DFT results

* silver bismuth selenide Ag₅BiSe₄ (Immm), p-type carriers: HSE06+SOC highest power factor over relaxation time (300 K) 27 ×10¹⁰ W/(m K² s), highest power factor over relaxation time (600 K) 50 ×10¹⁰ W/(m K² s), highest power factor over relaxation time (900 K) 63 ×10¹⁰ W/(m K² s)
* calcite-type ScBO3 (R-3c): r²SCAN rms displacement along one axis at 298 K (Sc) 0.066 Å, rms displacement along one axis at 298 K (B) 0.068 Å, rms displacement along one axis at 298 K (O) 0.076 Å
* orthorhombic dysprosium orthoaluminate: r²SCAN isochoric specific heat at 298 K 0.380 J/(g K)
* Dion–Jacobson NdO₇RbTa₂ (P4/mmm), conduction electrons: HSE06 Seebeck coefficient at 900 K (doping 1e+18 per cm³) -582 μV/K, Seebeck coefficient at 900 K (doping 1e+19 per cm³) -384 μV/K, Seebeck coefficient at 900 K (doping 1e+20 per cm³) -194 μV/K, Seebeck coefficient at 900 K (doping 1e+21 per cm³) -56 μV/K
* Ba₃PSb₂ (P-62m): r2SCAN+SOC (remark: The undoped crystal's own electrons and holes change the coefficient by 10 μV/K or more up to 10¹⁹ per cm³ at 600 K and up to 10²⁰ at 900 K, and the second set's often at heavier doping and lower temperature too. Those values, of which some even have their sign reversed, hang on the gap, and on giving electrons and holes the same relaxation time. r2SCAN usually makes a gap too narrow. HSE06 gives these bands a gap of 0.62 eV) undoped carriers of each sign (300 K) 7e+15 per cm³, undoped carriers of each sign (600 K) 1.1e+18 per cm³, undoped carriers of each sign (900 K) 9.1e+18 per cm³
* α-trizinc diphosphate, at 300 K: r²SCAN lattice thermal conductivity 2.3 W/(m K), isotopically pure lattice thermal conductivity 2.3 W/(m K), lattice thermal conductivity in 100 nm grains 1.8 W/(m K), lattice thermal diffusivity 1.0 mm²/s, isochoric heat capacity 2.18 MJ/(m³ K), heat capacity weighted anharmonic linewidth percent of frequency 2.9
* strontium lutetium oxide (Pnma), conduction electrons: r2SCAN+SOC Seebeck coefficient at 600 K (doping 1e+18 per cm³) -548 μV/K, Seebeck coefficient at 600 K (doping 1e+19 per cm³) -351 μV/K, Seebeck coefficient at 600 K (doping 1e+20 per cm³) -167 μV/K, Seebeck coefficient at 600 K (doping 1e+21 per cm³) -44 μV/K
* Ca₅FSb₃ (I4/mcm): r2SCAN+SOC (remark: The undoped crystal's own electrons and holes change the coefficient by 10 μV/K or more up to 10¹⁹ per cm³ at 900 K, and the second set's often at heavier doping and lower temperature too. Those values hang on the gap, and on giving electrons and holes the same relaxation time. r2SCAN usually makes a gap too narrow. HSE06 gives these bands a gap of 0.81 eV) undoped carriers of each sign (600 K) 9.2e+16 per cm³, undoped carriers of each sign (900 K) 1.5e+18 per cm³
* BaCdFSb (P4/nmm): r2SCAN+SOC (remark: The undoped crystal's own electrons and holes change the coefficient by 10 μV/K or more up to 10¹⁹ per cm³ at 600 K and up to 10¹⁹ at 900 K, and the second set's often at heavier doping and lower temperature too. Those values, of which some even have their sign reversed, hang on the gap, and on giving electrons and holes the same relaxation time. r2SCAN usually makes a gap too narrow. HSE06 gives these bands a gap of 0.65 eV) undoped Seebeck coefficient (a, 300 K) -226 μV/K, undoped Seebeck coefficient (a, 600 K) -159 μV/K, undoped Seebeck coefficient (a, 900 K) -123 μV/K, undoped Seebeck coefficient (c, 300 K) -695 μV/K, undoped Seebeck coefficient (c, 600 K) -385 μV/K, undoped Seebeck coefficient (c, 900 K) -260 μV/K
* barium thorium selenide Ba₃ThSe₇ (Imm2), p-type carriers: HSE06+SOC Seebeck coefficient at 900 K (doping 1e+18 per cm³) 737 μV/K, Seebeck coefficient at 900 K (doping 1e+19 per cm³) 539 μV/K, Seebeck coefficient at 900 K (doping 1e+20 per cm³) 342 μV/K, Seebeck coefficient at 900 K (doping 1e+21 per cm³) 154 μV/K
* Sm-Ag-Pb compound SmAgPb (P6₃mc), conduction electrons: HSE06 Seebeck coefficient at 900 K (doping 1e+18 per cm³) -28 μV/K, Seebeck coefficient at 900 K (doping 1e+19 per cm³) -28 μV/K, Seebeck coefficient at 900 K (doping 1e+20 per cm³) -31 μV/K, Seebeck coefficient at 900 K (doping 1e+21 per cm³) -38 μV/K
* Ho₂O₁₄S₂Te₂Zn (P-1): r²SCAN rms displacement along one axis at 298 K (Ho) 0.079 Å, rms displacement along one axis at 298 K (Zn) 0.089 Å, rms displacement along one axis at 298 K (Te) 0.081 Å, rms displacement along one axis at 298 K (S) 0.082 Å, rms displacement along one axis at 298 K (O) 0.106 Å
* MgSc2O4 (Fd-3m), holes: HSE06+SOC Seebeck coefficient at 600 K (doping 1e+18 per cm³) 828 μV/K, Seebeck coefficient at 600 K (doping 1e+19 per cm³) 629 μV/K, Seebeck coefficient at 600 K (doping 1e+20 per cm³) 432 μV/K, Seebeck coefficient at 600 K (doping 1e+21 per cm³) 239 μV/K
* MgZn4S5 (P3m1), at 300 K: r²SCAN frequency below which heat is carried in 100 nm grains (50%) 73 cm-1, frequency below which heat is carried in 100 nm grains (90%) 145 cm-1
* CaLaPS (R3m): r2SCAN+rVV10 and r2SCAN electron Frohlich coupling 0.985, electron polaron binding 38 meV, electron polaron mass 0.45 m_e, hole Frohlich coupling 1.43, hole polaron binding 55 meV, hole polaron mass 1.2 m_e
* zinc palladium gallium oxide ZnPdGaO₄ (C2/m), at 600 K: r²SCAN frequency below which heat is carried in 100 nm grains (50%) 83 cm-1, frequency below which heat is carried in 100 nm grains (90%) 215 cm-1